First-principles data

Formula & System & Method & Remark & Result \\
\hline
silicon-rich amorphous SiN:H containing 13 at.% hydrogen (modeled as Si$_{52}$N$_{56}$H$_{16}$) & one Ar atom, at one cell's bottleneck, in a ring of 8 Si and 5 N atoms, centred 1.39 Å from the nearest atom of the undisturbed glass, closest contact Ar to H 2.13 Å & r2SCAN+rVV10 & not checked against measurements; the glass is a bond-switching model & E$_a$ for permeation (highest transition state on the easiest route through the glass vs. the free gas) 3.33 eV; percolation barrier for diffusion through the glass, measured from the deepest site 3.36 eV; zero-point vibrational energy correction to the permeation barrier height 0.03 eV \\
x = 1.75 composition of a-SiOₓ modeled by Si$_{40}$O$_{70}$ & one NH3 molecule, at one cell's bottleneck, in a ring of 7 Si and 6 O atoms, centred 2.39 Å from the nearest atom of the undisturbed glass, closest contact H to O 2.02 Å & r2SCAN on r2SCAN+rVV10 geometries & not checked against measurements; the glass is a bond-switching model & E$_a$ for permeation (highest transition state on the easiest route through the glass vs. the free gas) 0.54 eV; percolation barrier for diffusion through the glass, measured from the deepest site 1.03 eV \\